Calculated properties

formula, symmetry, system, theory, result
RhCuAl2, P4/mmm, "+2% biaxial strain in the (001) plane, other dimensions held", PET-OMAD-S (machine-learned potential), "energy relative to the unstrained cell 10.01 meV/atom; mean in-plane stress, positive in tension 5.858 GPa"
V5B2Si, I4/mcm, -1% uniaxial strain along [110], r²SCAN, calculated band gap 0.00 eV
Hf3ZrO8, P-42m, "+1% biaxial strain in the (001) plane, other dimensions held", PET-MAD-S 1.6 (machine-learned potential), "energy relative to the unstrained cell 4.183 meV/atom; mean in-plane stress, positive in tension 5.948 GPa"
AgNiAl2, R3m, -, PBEsol, calculated band gap 0.00 eV
zinc-blende SnC, F-43m, -, PBEsol, volume 15.9 Å³/atom
SeBr, Aea2, at 2 GPa, r²SCAN, mean electron mass 0.41 m_e
TiTaRuCo, P4mm, -, r²SCAN, volume 14.6 Å³/atom
TiMoCoAl, F-43m, -, r²SCAN, density of states within about 0.2 eV of the Fermi level 0.525 states/eV per atom; mean Fermi velocity 3.672 10⁵ m/s; spin polarisation near the Fermi level 22.21 %; largest spin moment on one atom 1.866 μB